When the initial uptake of tetraisopropoxohafnium with no inhibitor on amorphous Si3N4 with 4.3 NH2 and 4.3 NH per nm² versus amorphous SiO2 with 4.1 OH per nm² (precursor at 10 Pa) is calculated with transition-state theory on ωB97M-V//r²SCAN+rVV10 (no better than guessing on published processes) (remark: r2SCAN+rVV10 missed its lab check on sticking probabilities; first steps on ideal surfaces, not a film's selectivity; one patch of a glass that a learned potential made; the slab has a lower form; this approach missed its lab check on selectivity), the log10 of the uptake rate on Si3N4 over that on SiO2 (150 °C) is 0.0, the log10 of the uptake rate on Si3N4 over that on SiO2 (250 °C) is 0.0 and the log10 of the uptake rate on Si3N4 over that on SiO2 (350 °C) is -0.3.